DFT results

Crystal & Case & Method & Remark & Isotropic component of the germanium-73 hyperfine tensor [MHz] & ⁷³Ge anisotropic hf coupling A_aniso (A∥ = A_iso + 2A_aniso) [MHz] \\
\hline
tetragonal germanium oxide & Ir incorporated on the Ge sublattice, charge 0, spin 1/2, about D2h symmetry, nucleus: Ge with 6 O at 1.86 to 1.91 Å, 3.46 Å from the atom with the most spin, mean of 4 alike & r2SCAN on HSE06 geometries & the isotropic part lacks core polarization & 2.63 & 0.04 \\
germanium & Zn interstitial defect, at the measured lattice, charge +1, spin 1/2, about Td symmetry, nucleus: Ge with 4 Ge at 2.45 Å, 7.36 Å from the atom with the most spin, mean of 4 alike & r2SCAN on HSE06 geometries & probably depends on the cell's size; the isotropic part lacks core polarization & -1.71 & -0.04 \\